Computed values

Task: estimate the HISS result for the Ta$_{\mathrm{Hf}}$–N$_{\mathrm{O}}$ complex in monoclinic hafnium dioxide in P2$_1$/c, monoclinic (on the O site with 3 Hf neighbours at a mean 2.08 Å, net spin 1 μB at charge +3 and 0 μB at charge +2, in a metastable form at charge +3) (remark: one charge is never the lowest (negative U); the pair isn't bound at some charges; such barriers missed their lab check, and real ones can be far lower).
Answer: E$_b$,n (classical, CC diagram, q = +3 before capture) 2.23 eV and nonradiative electron capture barrier in the Marcus approximation, charge state +3 before capture 1.85 eV

Task: estimate the hybrid DFT (HSE06) result for a substitutional chlorine impurity (Cl_O) in amorphous In-Ga-Zn-O of composition In:Ga:Zn = 4:1:1 (mean over sites) (remark: a learned potential made the glass; not checked against measurements; the sites that gave a value needn't be typical).
Answer: reaction energy ΔE for V_O (charge +2) + ½Cl$_2$ → filled site (charge +1) with E$_F$ at the conduction band minimum (negative if favourable) -1.05 eV

Task: estimate the r²SCAN+rVV10 result for the band of the antisymmetric N-H stretch of weakly hydrogen-bonded NH2 bonded to Si (2 modes per cell) at the reacting site after the step N-H* + SiPh(OMe)3 → N-SiPh(OMe)2* + MeOH on (0001)-oriented β-Si$_3$N$_4$ with 6.0 NH$_2$ and 6.0 NH surface species per nm² (1.5 nm² cell) (remark: not checked against measurements; the product may have lower forms).
Answer: integrated IR absorption intensity per cell, polarised along the surface normal 16 km/mol

Task: estimate the transition-state theory on rev-vdW-DF2//r²SCAN+rVV10 result for the reaction N2H4(g) + C2H5* → N2H3* + C2H6(g) (exchange with a surface group; the molecule's H atom bonds to the surface group's C atom, and the rest of the molecule stays on the surface) at a surface Al atom on AlN(0001) otherwise covered with H (H on three top atoms in four, a neighbouring Al bears H, 1.00 nm² cell) (remark: not checked against measurements; the surface rearranged as it relaxed).
Answer: common logarithm of the reaction rate in s⁻¹ per open site under 1 Torr of reactant gas at 1100 °C 4.7, common logarithm of the reaction rate in s⁻¹ per open site under 1 Torr of reactant gas at 1350 °C 4.3, common logarithm of the reaction rate in s⁻¹ per open site under 1 Torr of reactant gas at 1600 °C 4.0, log10 of the first-order rate constant in s⁻¹ for barrier crossing from the adsorbed state at 1100 °C 7.7, log10 of the first-order rate constant in s⁻¹ for barrier crossing from the adsorbed state at 1350 °C 8.5 and log10 of the first-order rate constant in s⁻¹ for barrier crossing from the adsorbed state at 1600 °C 9.0

Q: What does transition-state theory on PBEsol with r²SCAN+rVV10's prefactor give for Si/Mg(0001) (single adatom) (remark: the same calculation in r2SCAN+rVV10 missed its lab check on barriers)?
A: The surface-diffusion hop rate per path, lowest-barrier direction, 25 °C is 1.3e+10 s⁻¹, the surface-diffusion hop rate per path, lowest-barrier direction, 100 °C is 4.4e+10 s⁻¹ and the surface-diffusion hop rate per path, lowest-barrier direction, 250 °C is 1.7e+11 s⁻¹.

Q: What does r²SCAN+rVV10 give for Y/W co-substituted anatase TiO$_2$ with 2 Y and 1 W on the Ti sublattice per 16 f.u. (lowest arrangement found, stress-free, space group P1) (remark: not checked against measurements)?
A: The mean bond distance around Ti is 1.938 Å, the effective coordination number (ECN) of titanium is 5.6, the mean bond distance around W is 1.890 Å, the effective coordination number (ECN) of tungsten is 5.6, the mean bond distance around Y is 2.206 Å and the effective coordination number (ECN) of yttrium is 5.8.

Task: estimate the r²SCAN ΔSCF on HSE06 geometries result for an O atom (bonded to 2 Si at 1.61 to 1.62 Å with an angle of 130°; 3.0 Å from the defect's centre; 1.8 Å into the amorphous Si2N2O from the interface) at a Si dangling bond (backed by three Si) with added F (charge 0; 0.3 Å into the Si from the interface) in a stack of Si2N2O on Si(001) (remark: atoms' shifts narrowly missed their lab check; one small model of the interface).
Answer: change in the same atom's O 1s binding energy on introducing the defect -0.11 eV

Task: estimate the DFT (r2SCAN) result for a freestanding nanowire (growth direction [111], diameter 0.74 nm) of Mo$_3$Al in Pm$\bar{3}$n, cubic (24 atoms per repeat, as Al6Mo18, 300 K, current along the wire) (remark: not checked against measurements; magnetic here, unlike the bulk, perhaps spuriously; functionals differ widely on its moments; another spin state competes; another spin state is nearly tied, and may conduct very differently).
Answer: conductance in the ballistic limit 2.59 G₀, ballistic conductance normalised to cross-sectional area 0.472 ×10¹⁵ S/m², ballistic conductance per unit area relative to bulk 0.922, electrical conductivity normalized to the bulk value for the same constant relaxation time 0.687 and fraction of the ballistic conductance carried by the more conductive spin channel 50 %

Task: estimate the hybrid DFT (HSE06) result for an O vacancy in amorphous In2O3 (in cells of 150 atoms) (mean over sites) (remark: a learned potential made the glass; probably too shallow; leaves out levels buried in the valence band, so may be too shallow; some of its traps are shallow in r2SCAN, and may ionise in a larger cell).
Answer: occupied KS defect level relative to the CBM, charge state 0 -0.61 eV

Task: estimate the r²SCAN on r²SCAN+rVV10 geometries result for a surface O atom (bonded to H and Si, and to Zr of the adsorbate; 0.1 Å above the adsorbate-free surface's top heavy atom) beside intact adsorbed Zr(OEt)4 on SiO$_2$(101) (α-cristobalite, single SiOH: 4.9 nm⁻²) (coverage 0.61 per nm²).
Answer: net Bader charge of the oxygen atom in the ground state -1.50 e and atoms-in-molecules (AIM) charge on O with the core vacancy present and its charge counted -1.06 e

Task: estimate the binary-encounter-Bethe (BEB) theory on G0W0 levels//ωB97X-D3(BJ) result for gaseous Fe(PF3)3 (name: tris(trifluorophosphine)iron) (remark: not checked against measurements).
Answer: total electron-impact ionization cross section Q$_{ion}$(70 eV) 20.8 Å², total electron-impact ionization cross section Q$_{ion}$(100 eV) 22.2 Å², total electron-impact ionization cross section Q$_{ion}$(200 eV) 20.3 Å², total electron-impact ionization cross section Q$_{ion}$(500 eV) 13.5 Å² and total electron-impact ionization cross section Q$_{ion}$(1000 eV) 8.61 Å²

Q: What does HSE06 on r²SCAN+rVV10 geometries give for wurtzite AlN with Zn on 8.33% of the cation sites and Ti on 8.33% of the cation sites ((0001) film at +1% biaxial strain, one quasi-random Al40Zn4Ti4N48 cell, uniform polarization reversal through the layered hexagonal structure) (remark: not checked against measurements)?
A: The switching barrier E$_b$ is 285.7 meV per formula unit.